Calculated properties

Within RPBE, 4H-carborundum (space group P6_3mc) (ε_biax = +0.8% in the (0001) plane) is found to have a strain energy of 2.417 meV atom⁻¹ and a ⟨σ∥⟩ (tension positive) of 4.414 GPa. cubic strontium titanium trioxide (space group Pm-3m) (-1% axial strain in the [110] direction) was studied in LDA, where its strain energy equals 1.126 meV atom⁻¹ and its σ_uniaxial (tensile > 0) equals -3.162 GPa. NaCl-type lanthanum monoantimonide (ε_biax = +1% in the (001) plane) was studied in r2SCAN, where its strain energy equals 3.052 meV atom⁻¹ and its ⟨σ∥⟩ (tension positive) equals 1.350 GPa. silicon(IV) selenide (space group P3_121) (ε_biax = +0.5% in the (0001) plane) was studied in PBEsol, where its strain energy equals 0.079 meV atom⁻¹ and its ⟨σ∥⟩ (tension positive) equals 0.300 GPa. ordered AlP0.875As0.125 (space group R3m) (ε_biax = -1.5% in the (0001) plane) was studied in PET-OMAD-S (machine-learned potential), where its strain energy equals 5.113 meV atom⁻¹ and its ⟨σ∥⟩ (tension positive) equals -2.687 GPa. the potassium lanthanum titanium oxide KLaTi2O6 (space group P4/mmm) (+2.4% (001) biaxial strain, out-of-plane dimension fixed) was studied in PET-OMat-S+D3(BJ) (machine-learned potential), where its strain energy equals 16.41 meV atom⁻¹ and its ⟨σ∥⟩ (tension positive) equals 8.591 GPa. Within LDA, ScGe2SbTe5 (space group P3m1) (ε_biax = +1% in the (0001) plane) is found to have a strain energy of 1.516 meV atom⁻¹ and a ⟨σ∥⟩ (tension positive) of 0.881 GPa. Within PBEsol, PbZrO3 (space group Pnma) (+1% uniaxial strain along [010]) is found to have a strain energy of 0.671 meV atom⁻¹ and a σ_uniaxial (tensile > 0) of 1.809 GPa. ordered Hf0.25Zr0.75O2 (space group P-4m2) (ε_biax = +1.5% in the (001) plane) was studied in MACE-MPA-0+D3(BJ) (machine-learned potential), where its strain energy equals 8.463 meV atom⁻¹ and its ⟨σ∥⟩ (tension positive) equals 7.751 GPa. Within GFN1-xTB (tight binding), Ga3AlO6 (space group Cm) (+1% biaxial strain in the (100) plane) is found to have a strain energy of 1.096 meV atom⁻¹ and a ⟨σ∥⟩ (tension positive) of 1.559 GPa. Within GFN1-xTB (tight binding), alpha-trisilicon tetranitride (ε_biax = +2.4% in the (0001) plane) is found to have a strain energy of 14.05 meV atom⁻¹ and a ⟨σ∥⟩ (tension positive) of 8.151 GPa. rutile magnesium difluoride (space group P4_2/mnm) (ε_biax = -1.2% in the (001) plane) was studied in PET-OMAD-S (machine-learned potential), where its strain energy equals 1.862 meV atom⁻¹ and its ⟨σ∥⟩ (tension positive) equals -2.294 GPa. Within PBE, the potassium silver telluride KAgTe (space group P4/nmm) (+0.5% axial strain in the [100] direction) is found to have a strain energy of 0.088 meV atom⁻¹ and a σ_uniaxial (tensile > 0) of 0.177 GPa. Within PBEsol, the cesium indium chloride CsInCl4 (space group P4_2/nmc) (ε_biax = -1.5% in the (001) plane) is found to have a strain energy of 1.257 meV atom⁻¹ and a ⟨σ∥⟩ (tension positive) of -0.289 GPa. Within GFN1-xTB (tight binding), Sn3Ge4Si3 (space group R3m) (+1.8% shear strain between [1-100] and [0001]) is found to have a strain energy of 0.570 meV atom⁻¹ and a shear stress component of 0.388 GPa. Y3Pt2Ga9 (space group Immm) (+1% biaxial strain in the (100) plane) was studied in PET-MAD-S 1.6 (machine-learned potential) (remark: doubtful: the cell isn't fully relaxed), where its strain energy equals -17.47 meV atom⁻¹ and its ⟨σ∥⟩ (tension positive) equals 1.827 GPa. Within PBE, Mg3CdZn2O6 (space group Cm) (+2% biaxial strain in the (001) plane, other dimensions held) is found to have a strain energy of 7.327 meV atom⁻¹ and a ⟨σ∥⟩ (tension positive) of 4.613 GPa. Within PBE, the titanium platinum silicide TiPtSi (space group Pnma) (+2.4% (100) biaxial strain, out-of-plane dimension fixed) is found to have a strain energy of 22.14 meV atom⁻¹ and a ⟨σ∥⟩ (tension positive) of 9.508 GPa. Within PET-OMat-S (machine-learned potential), Hg4Cr2As3I3 (space group Pm) (ε_biax = +0.75% in the (100) plane) is found to have a strain energy of 0.312 meV atom⁻¹ and a ⟨σ∥⟩ (tension positive) of 0.202 GPa. anatase titanium(IV) oxide (+2% strain along [110], no Poisson relaxation) was studied in Buckingham (force field), where its strain energy equals 4.251 meV atom⁻¹ and its σ_uniaxial (tensile > 0) equals 5.884 GPa. Within SevenNet-0+D3(BJ) (machine-learned potential), pilsenite (Bi4Te3) (ε_biax = +1.5% in the (0001) plane) is found to have a strain energy of 1.224 meV atom⁻¹ and a ⟨σ∥⟩ (tension positive) of 0.364 GPa. Within GFN1-xTB (tight binding), the cobalt nickel silicide CoNi3Si8 (space group Cmmm) (+0.8% axial strain in the [010] direction) is found to have a strain energy of 0.027 meV atom⁻¹ and a σ_uniaxial (tensile > 0) of 0.172 GPa. CdZnSe2 (space group P3m1) (+1% biaxial strain in the (0001) plane, other dimensions held) was studied in Stillinger-Weber (force field), where its strain energy equals 2.410 meV atom⁻¹ and its ⟨σ∥⟩ (tension positive) equals 1.510 GPa. Within rev-vdW-DF2, GeBi2Sb2Te7 (space group P3m1) (+1.5% biaxial strain in the (0001) plane) is found to have a strain energy of 2.875 meV atom⁻¹ and a ⟨σ∥⟩ (tension positive) of 0.950 GPa. Within PBE, a sheet of SnZrF6 (-0.5% biaxial strain in its plane) is found to have a strain energy of 0.598 meV atom⁻¹ and a mean normal membrane stress (tension positive) of -0.320 N/m. Within PBEsol, the tin lead selenide SnPbSe2 (space group R-3m) (ε_biax = -1.2% in the (10-10) plane) is found to have a strain energy of 2.207 meV atom⁻¹ and a ⟨σ∥⟩ (tension positive) of -1.077 GPa. Within EAM (force field), FeCo7 (space group Fmmm) (-3% biaxial strain in the (010) plane, other dimensions held) is found to have a strain energy of 24.13 meV atom⁻¹ and a ⟨σ∥⟩ (tension positive) of -12.69 GPa. Within PET-OMAD-S (machine-learned potential), ordered Ta0.25Nb0.75 (space group Fm-3m) (ε_biax = +2% in the (001) plane) is found to have a strain energy of 6.147 meV atom⁻¹ and a ⟨σ∥⟩ (tension positive) of 2.935 GPa. Within PET-MAD-S 1.6 (machine-learned potential), CsKNO8I (space group I-4m2) (+2.4% strain along [110], no Poisson relaxation) is found to have a strain energy of 0.924 meV atom⁻¹ and a σ_uniaxial (tensile > 0) of 0.622 GPa. Within PBE, Nb5C2N3 (space group R-3m) (ε_biax = +2% in the (10-10) plane) is found to have a strain energy of 14.12 meV atom⁻¹ and a ⟨σ∥⟩ (tension positive) of 10.07 GPa. Within PBE, Sn2Ge5Si5 (space group P3m1) (+2% axial strain in the [11-20] direction) is found to have a strain energy of 3.283 meV atom⁻¹ and a σ_uniaxial (tensile > 0) of 2.155 GPa. Within SevenNet-l3i5 (machine-learned potential), Ti3NbC4 (space group P-43m) (-1% uniaxial strain along [110]) is found to have a strain energy of 0.575 meV atom⁻¹ and a σ_uniaxial (tensile > 0) of -1.366 GPa.